First-principles data

* ordered Ba0.5Ca0.5SnO3 [P4/mmm, No. 123]: PBEsol+D3 calculated minimum vertical band gap 1.509 eV
* Na2H4InO4Cl [P4/nmm, No. 129]: EV93 calculated minimum vertical band gap 4.058 eV